formula; symmetry; case; functional; result
Bi1 S3 Sc1; Pnma, no. 62; -; HSE06+D3; calculated energy band gap 2.39 eV
Ca2 Ga2 O5; Ima2, no. 46; Fe_Ga; the study of a defect (r²SCAN, against HSE06's band edges); ΔEf of the defect at midgap under optimal growth conditions for its formation 0.06 eV
Co1 Mn1; P4/mmm, no. 123; -; r2SCAN; net magnetization 0.07 μB per atom
Ga2 Ti5; Imma, no. 74; (100) facet; PBEsol; surface energy per unit area 2.03 J/m^2